Computed values

When a pair of hydrogen and oxygen interstitials in Nb [Im-3m, #229] (108 atoms in the defect-free supercell) is calculated with PBEsol on rescaled r2SCAN geometries (remark: not checked against measurements), the binding energy (of the most stable configuration found, positive if they attract) is 0.064 eV.
When the Ti_Ru-N_i pair in Ru [P6_3/mmc, #194] (cell with 96 lattice sites, defect–defect distance 1.98 Å, 4 bridging host atoms, N 5-fold coordinated to Ru) is calculated with RPBE on rescaled r2SCAN geometries (remark: not checked against measurements), the binding energy (positive if they attract) is 0.851 eV.
When Pt on one Ni site paired with O displaced from the center of a second, vacant Ni site in NiSi [Pnma, #62] (MnP-type, 96-site supercell, r = 3.40 Å (lattice-site spacing 4.18 Å), sharing 1 host neighbour(s), O beside 3 Si atoms) is calculated with RPBE on rescaled r2SCAN geometries (remark: not checked against measurements; may include binding to the vacancy beside O; the interaction reaches far, so further shells and periodic images may matter), the binding energy (positive if they attract) is 0.099 eV.
We ran PBEsol on rescaled r2SCAN geometries on the substitutional Ti-Cl pair (both on Mo sites) in Mo [Im-3m, #229] (supercell of 108 sites, relaxed pair distance 2.40 Å, unrelaxed 2.73 Å, 1 shared host neighbour) (remark: the same calculation in r2SCAN missed its lab check on indium's pairs in Cu and Ag) and found that its binding energy (positive if they attract) is 0.093 eV.